First-principles data

- PdTaNbS6 [Cm], +2.25% [010] uniaxial strain, lateral dimensions fixed: PBE+D3(BJ) DOS within ~0.2 eV of EF 0.134 states/eV per atom, ΔE vs. the undeformed cell 4.723 meV per atom, axial stress under uniaxial loading (tensile positive) 3.820 GPa
- ZrTaWSi6 [P2]: rSCAN DOS within ~0.2 eV of EF 0.286 states/eV per atom
- CoPdPt2Ge2Si2 [I4mm], +0.5% biaxial strain in the (001) plane: PW91 DOS within ~0.2 eV of EF 0.213 states/eV per atom
- rhombohedral antimony, +2.25% isotropic strain within the (0001) plane: DFT (LDA) (remark: doubtful) DOS within ~0.2 eV of EF 0.092 states/eV per atom
- SnIn2S2Te2 [I-4m2]: DFT (r2SCAN) DOS within ~0.2 eV of EF 0.228 states/eV per atom
- Cu2Al3 [P-3m1], -1.6% isotropic strain within the (0001) plane: DFT-PBEsol DOS within ~0.2 eV of EF 0.240 states/eV per atom, ΔE vs. the undeformed cell 6.526 meV per atom, mean in-plane stress (negative in compression) -4.593 GPa
- Hg3Sb [Pmmm], under an applied pressure of 8 GPa: DFT-PBEsol DOS within ~0.2 eV of EF 0.427 states/eV per atom, mean magnitude of the group velocity on the Fermi surface 9.578 10⁵ m/s
- Pb3Si5 [Pmm2], +1% [100] uniaxial strain, lateral dimensions fixed: DFT-PBEsol DOS within ~0.2 eV of EF 0.268 states/eV per atom, ΔE vs. the undeformed cell 0.567 meV per atom, axial stress under uniaxial loading (tensile positive) 0.739 GPa
- W2Ag [Fmmm], -1.5% uniaxial strain along [100]: DFT-PBE DOS within ~0.2 eV of EF 0.732 states/eV per atom, mean magnitude of the group velocity on the Fermi surface 4.839 10⁵ m/s, ΔE vs. the undeformed cell 2.294 meV per atom, axial stress under uniaxial loading (tensile positive) -2.689 GPa
- FePtPdNi [Pmmm], -2.4% biaxial strain in the (010) plane: BLYP DOS within ~0.2 eV of EF 0.985 states/eV per atom, mean magnitude of the group velocity on the Fermi surface 2.914 10⁵ m/s, spin polarization near EF -57.36 %, maximum spin magnetic moment on a single atom 3.093 μB
- NbNBr [Pmn21], +1.5% uniaxial strain along [100]: DFT (LDA) DOS within ~0.2 eV of EF 0.468 states/eV per atom
- aluminum (Al): DFT-PBE DOS within ~0.2 eV of EF 0.414 states/eV per atom